[hybrid DFT (HSE06)] Pt2Co3Ni2Al7 (P2/m): calculated band gap = 0.00 eV
[SevenNet-0 (machine-learned potential)] Ni2PdAu3Zn6 (I4mm): shear modulus (VRH average) = 13.12 GPa, Young's modulus (Voigt–Reuss–Hill average) = 38.06 GPa, maximum zone-centre phonon frequency ω_max of the modelled cell = 198.2 cm-1, mixing energy relative to NiAu2Zn3 and NiPd2Zn3 in the P4/mmm structure = -5.733 meV atom⁻¹, VRH Poisson's ratio = 0.450, polycrystalline longitudinal sound velocity = 3.545 km s⁻¹